Computed values

Crystal & Symmetry & Case & Method & Calculated E$_g$ [eV] \\
\hline
Li$_2$TlAsS$_4$(100) surface & I$\bar{4}$2m & d$_{slab}$ = 6.6 Å & HSE & 3.00 \\